Computed values

formula, symmetry, theory, remark, result, measured
MnCo₃, P2/m, PBE, -, mass density 8.321 g/cc; average nearest-neighbor distance 2.449 Å; unit-cell parameter a 2.483 Å; b-axis length 4.027 Å; c 4.697 Å; lattice angle β of the conventional cell 100.1 degrees, -
In5SbSe2Te7, P3m1, r2SCAN+D3(BJ), -, mass density 6.407 g/cc; average nearest-neighbor distance 2.895 Å; unit-cell parameter a 4.184 Å; c 29.86 Å; avg. NN distance at the In site (6 neighbors) 2.952 Å, -
BaAg₃Ga₄, P4/mmm, PBE, doubtful, mass density 6.718 g/cc; c 8.395 Å, -
TaAl₃, I4/mmm, PBEsol, -, mass density 6.976 g/cc; average nearest-neighbor distance 2.734 Å; unit-cell parameter a 3.867 Å; c 16.68 Å; avg. NN distance at the Ta site (12 neighbors) 2.807 Å, "a = 5.433, c = 8.553 Å (TiAl3 type (D0_22), face-centred tetragonal cell); TaAl3 (tetragonal, I4/mmm): density = 6.74 g/cm³ (theoretical density)"